Simulation summary

[ωB97X-D3(BJ)] reactant complex of the gas-phase protolysis Ni(Me-amd)2 + HCOOH → Ni(Me-amd)(HCOO) + HMe-amd, singlet; HMe-amd: N,N'-dimethylacetamidine, Me-amd: N,N'-dimethylacetamidinate: scissile Ni–N bond distance = 1.93 Å, Mayer bond index of the Ni-N bond that the reaction cleaves = 1.07, scissile H–O bond distance = 1.02 Å, Mayer bond index of the H-O bond that the reaction cleaves = 0.89, separation of the nickel and oxygen atoms between which the reaction forms a bond = 3.00 Å, Mayer bond order of the new Ni–O bond made by the reaction = 0.00